PBE0 run on Ag4O12P2TaV (#8) (remark: doubtful: it includes the strain energy of another functional's geometry) finished: energy of mixing from Ag2VPO6 and Ag2TaPO6 in the C2/m structure = 7.919 meV/atom